La7Os4C9 in C2/m, r2SCAN structure, axes b < c < a
functional: PBEsol + Boltzmann transport with a constant mean free path
remark: the same calculation in r2SCAN missed its lab check
ordinary RH at 295 K (low-field limit, directional average, negative if electron-like): 11.8 ×10⁻¹⁰ m³/C

CsCl-type LaAg in Pm-3m, r2SCAN structure
functional: r2SCAN+SOC + Boltzmann transport with a constant mean free path
remark: the same calculation in r2SCAN missed its lab check; the lattice has imaginary phonons at 295 K in one or more functionals
low-field ordinary Hall constant at 295 K (positive if hole-like): 1.41 ×10⁻¹⁰ m³/C

L12 YPt3 in Pm-3m, r2SCAN structure
functional: HSE06 + Boltzmann transport with a constant relaxation time
remark: the same calculation in r2SCAN missed its lab check on Hall coefficients for a constant mean free path
low-field ordinary Hall constant at 295 K (positive if hole-like): 2.03 ×10⁻¹⁰ m³/C

Cu3Au-type Mg3In, geometry optimized at the r²SCAN level
functional: HSE06 + Boltzmann transport with a constant mean free path
remark: the same calculation in r2SCAN missed its lab check; the mean Hall coefficient's sign depends on the scattering that is assumed
low-field ordinary Hall constant at 295 K (positive if hole-like): 0.078 ×10⁻¹⁰ m³/C

ScGe in Cmcm, r2SCAN structure, axes c < a < b
functional: r2SCAN+SOC + Boltzmann transport with a constant mean free path
remark: the same calculation in r2SCAN missed its lab check; so anisotropic that a polycrystal's value can lie far from the mean
low-field Hall coefficient R0 for H ∥ a at T = 295 K: -0.668 ×10⁻¹⁰ m³/C
ordinary low-field Hall coefficient RH for B ∥ b at 295 K (negative for electrons): 1.78 ×10⁻¹⁰ m³/C
ordinary weak-field Hall coefficient at 295 K with the field along the c axis (negative for electron-like carriers): 6.71 ×10⁻¹⁰ m³/C
ordinary RH at 295 K (low-field limit, directional average, negative if electron-like): 2.60 ×10⁻¹⁰ m³/C

Ti2Ag in I4/mmm, r2SCAN structure
functional: r2SCAN + Boltzmann transport with a constant relaxation time
remark: this method missed its lab check on Hall coefficients for a constant mean free path
low-field Hall coefficient R0 for H ∥ a at T = 295 K: 2.38 ×10⁻¹⁰ m³/C
ordinary weak-field Hall coefficient at 295 K with the field along the c axis (negative for electron-like carriers): 2.41 ×10⁻¹⁰ m³/C
ordinary RH at 295 K (low-field limit, directional average, negative if electron-like): 2.39 ×10⁻¹⁰ m³/C

LaI2 in I4/mmm
functional: PBEsol + Boltzmann transport with electron-phonon scattering
remark: the same calculation in r2SCAN missed its lab check on Hall coefficients for a constant mean free path; without dispersion, so weakly bound layers or chains may lie too far apart; so anisotropic that a polycrystal's value can lie far from the mean; numerically unsure, as it hardly conducts in one direction
low-field Hall coefficient R0 for H ∥ a at T = 295 K: -13.6 ×10⁻¹⁰ m³/C
ordinary weak-field Hall coefficient at 295 K with the field along the c axis (negative for electron-like carriers): -0.955 ×10⁻¹⁰ m³/C
ordinary RH at 295 K (low-field limit, directional average, negative if electron-like): -9.38 ×10⁻¹⁰ m³/C
295 K Hall mobility calculated from directional means (phonon scattering only): 33 cm² V⁻¹ s⁻¹

intermetallic LiPdGa2 in Fm-3m, geometry optimized at the r²SCAN level
functional: HSE06 + Boltzmann transport with a constant mean free path
remark: the same calculation in r2SCAN missed its lab check
low-field ordinary Hall constant at 295 K (positive if hole-like): 1.69 ×10⁻¹⁰ m³/C